First-principles data

We ran WC on HfNb5CN5 (P3m1) (at 8 GPa) and found that its electronic DOS in a window of about ±0.4 eV centered on the Fermi energy is 0.399 states/eV per atom.